With DFT (r2SCAN), we obtain for scandium sesquioxide (No. 167) a calculated direct gap Eg^dir of 4.86 eV. As measured, Sc2O3 (Ia-3) has a band gap of 6.0 eV (approximate).
With DFT (r2SCAN), we obtain for Nd2Ge2O7 (Fd-3m) (remark: 4f levels left out) a calculated direct gap Eg^dir of 3.56 eV.